First-principles data

Q: What does PBEsol ΔSCF on r2SCAN+rVV10 geometries give for a Cl atom (bonded to Mo) of intact adsorbed MoO2Cl2 on fluorinated m-HfO2(001) with 7.6 bridging F/nm² (surface coverage 0.95 nm⁻²) (remark: not checked against measurements; one of several forms of this termination; the surface is metastable, as it has a lower form; partly dissociated, with a bond stretched by over 18%)?
A: The Cl 2p3/2 binding energy minus that of Cl bonded to Mo in gaseous MoO2Cl2 is -1.62 eV.

Task: estimate the r2SCAN ΔSCF on r2SCAN+rVV10 geometries result for a Cl atom (in Cl3MoO; bonded to Mo, and to 2 Ru of the surface; one of 2 alike) of the adsorbed product of the step MoOCl4 → MoOCl3* + Cl* on clean (0001) surface of ruthenium (surface coverage 0.99 nm⁻²) (remark: not checked against measurements; the product may have lower forms).
Answer: Cl 2p3/2 binding energy shift relative to Cl bonded to Mo in gas-phase MoOCl4 (work function of the adsorbate-free surface added) -2.07 eV, initial-state contribution to the Cl 2p3/2 core-level shift relative to Cl bonded to Mo in gas-phase MoOCl4, with the work function of the adsorbate-free surface added 0.34 eV and electronic relaxation part of the work-function-corrected chlorine 2p3/2 XPS shift vs. Cl attached to Mo in MoOCl4 vapour (Φ of the adsorbate-free surface added) -2.41 eV